Calculated properties

crystal; space group; case; functional; remark; E_vac − EF [eV]
Pt3RhSb8(0001) surface; R-3; 11.1 Å film; r²SCAN; -; 4.6
Al3Cr(0001) surface; P63/mmc; 9.1 Å film; LDA; doubtful; 4.6
GeMn(10-10) surface; P6/mmm; 11.6 Å film; r²SCAN; -; 4.5
InSn(11-20) surface; P-6m2; 19.4 Å film; r²SCAN; doubtful: the cells may differ in a second way, such as a distortion that only some of them made, so their differences needn't come from the stated change; 4.0
AsCeORu(100) surface; P4/nmm; 4.1 Å film; r2SCAN+SOC; doubtful; 4.2
Sb4Ta5(001) surface; I4/m; 5.3 Å film; r²SCAN; -; 4.5
Co3Pt3Ni; R3m; (11-20) surface, 6.6 Å film; r²SCAN; -; 4.8
GaSrZn(11-20) surface; P63/mmc; 9.1 Å film; r²SCAN; -; 3.4
Fe2Ni2PdPt2(001) surface; C2/m; 11.7 Å film; r²SCAN; -; 4.3
AgAuHfZr(110) surface; P4mm; 4.9 Å film; SCAN+rVV10; -; 4.3
In3NiSn2Y3(10-10) surface; P-62m; 13.0 Å film; mBEEF; -; 3.6
BLaNPt(100) surface; P4/nmm; 5.7 Å film; HSE; -; 2.9